ZrNi2Si2 (space group I4/mmm) | r2SCAN | G 89.6 GPa | E 231 GPa | negative ratio of transverse to axial strain 0.29 | D_calc 6.48 g/cc | bulk modulus B 183 GPa | universal anisotropy factor AU 0.19
TiTaN2 (space group P4/mmm) | r2SCAN | G 176 GPa | E 448 GPa | negative ratio of transverse to axial strain 0.27 | D_calc 10.6 g/cc | bulk modulus B 328 GPa | universal anisotropy factor AU 0.83
CuMoC2O4NH5 (space group P-1) | r2SCAN | G 13.8 GPa | E 36.0 GPa | negative ratio of transverse to axial strain 0.31 | D_calc 2.90 g/cc | bulk modulus B 23.1 GPa | universal anisotropy factor AU 3.7
BaSb (space group P-62m) | r²SCAN+rVV10 | G 15.4 GPa | E 39.7 GPa | negative ratio of transverse to axial strain 0.29 | D_calc 5.02 g/cc | bulk modulus B 31.2 GPa | universal anisotropy factor AU 0.38
La2Ni2Ga3Sn (space group Cmmm) | r2SCAN | G 51.9 GPa | E 130 GPa | negative ratio of transverse to axial strain 0.26 | D_calc 7.26 g/cc | bulk modulus B 88.4 GPa | universal anisotropy factor AU 0.17
Y3Ru2Pt (space group P4/mmm) | r2SCAN | G 51.6 GPa | E 136 GPa | negative ratio of transverse to axial strain 0.31 | D_calc 9.19 g/cc | bulk modulus B 121 GPa | universal anisotropy factor AU 0.24
Mo6AlSi (space group Pm-3) | r2SCAN | G 139 GPa | E 351 GPa | negative ratio of transverse to axial strain 0.27 | D_calc 8.82 g/cc | bulk modulus B 250 GPa | universal anisotropy factor AU 0.18
Cu2AsO4 (space group I4_1/amd) | r2SCAN | G 28.3 GPa | E 76.2 GPa | negative ratio of transverse to axial strain 0.35 | D_calc 5.57 g/cc | bulk modulus B 35.2 GPa | universal anisotropy factor AU 5.8